Calculated properties

BaPdPt2In4 in R-3m was studied in r²SCAN, where its Pt–In nearest-neighbor distance equals 2.79 Å, its Pd–In nearest-neighbor distance equals 2.83 Å and its Ba–In nearest-neighbor distance equals 3.52 Å.